barium molybdenum nitride Ba3MoN3 [R-3, rhombohedral], (11-20) surface
functional: r2SCAN
work function: 2.4 eV

(010)-oriented Ni5(PO4)4 surface [P-1, triclinic]
functional: r2SCAN
work function: 7.7 eV

(20-25)-oriented intermetallic Au2Cd3 surface [R-3m, rhombohedral]
functional: r2SCAN
work function: 4.0 eV

(101)-oriented intermetallic Er2Rh3Ga5 surface [Ibam, orthorhombic]
functional: r2SCAN
work function: 4.0 eV

zirconium zinc oxide Zr4Zn2O [C2/m, monoclinic], (31-1) surface
functional: r2SCAN
work function: 3.8 eV

(132)-oriented intermetallic Mn5FeCo6 surface [Cmmm, orthorhombic]
functional: r2SCAN
work function: 4.5 eV

barium copper phosphide BaCu4P2 [R-3m, rhombohedral], (11-20) surface
functional: r2SCAN
work function: 3.4 eV

TmMnGe [Pnma], (210) surface
functional: r2SCAN
work function: 4.0 eV